{"formula": "BaMnNd2S5", "sg": "#140", "xc": "r2SCAN", "remark": "4f moments left out", "net spin moment [μB per atom]": 0.00}
{"formula": "AgCoF3", "sg": "Pm-3m", "xc": "r²SCAN+U", "calculated bandgap energy [eV]": 1.18}
{"formula": "NaB3O5", "sg": "C2", "xc": "HSE06", "calculated minimum direct band gap [eV]": 6.35, "D_calc [g/cc]": 2.21, "ΔE vs. competing phases [meV per atom]": 65, "measured": "(Na2O)0.25(B2O3)0.75 (alloy, amorphous): density 2.266 g/cm³ (annealed glass, batch composition, Archimedes in kerosene)"}
{"formula": "lithium bismuthate", "sg": "#56", "xc": "r²SCANh", "volume per atom [Å³/atom]": 11.6}
{"formula": "Gd2MoO6", "sg": "#68", "xc": "PBE", "volume per atom [Å³/atom]": 13.7}
{"formula": "La3SbTe3", "sg": "#9", "xc": "r²SCAN+rVV10", "volume per atom [Å³/atom]": 32.2}
{"formula": "CuGe2H4Mn2O10", "sg": "#14", "xc": "r2SCAN", "energy of the lowest non-ferromagnetic order relative to the ferromagnetic state [meV per magnetic atom]": -12}
{"formula": "VOCl2", "sg": "Imm2", "xc": "r²SCAN+U+rVV10", "maximum local magnetic moment [Bohr magnetons]": 0.73, "μ_0M_s [T]": 0.00, "energy of the lowest non-ferromagnetic order relative to the ferromagnetic state [meV per magnetic atom]": -3}
{"formula": "zircon-type gadolinium vanadate", "xc": "r²SCAN+rVV10", "net spin moment [μB per atom]": 0.00}
{"formula": "MnCl3", "sg": "R-3m", "xc": "r²SCAN+rVV10", "maximum local magnetic moment [Bohr magnetons]": 3.93, "μ_0M_s [T]": 0.26, "magnitude of the spin polarisation P at the Fermi energy [%]": 100, "energy of the lowest non-ferromagnetic order relative to the ferromagnetic state [meV per magnetic atom]": -9}
{"formula": "HfLiOsSb", "sg": "#216", "xc": "r2SCAN", "volume per atom [Å³/atom]": 16.5}
{"formula": "AuLiSe", "sg": "#63", "xc": "r²SCAN+rVV10", "heat of formation [eV atom⁻¹]": -0.64}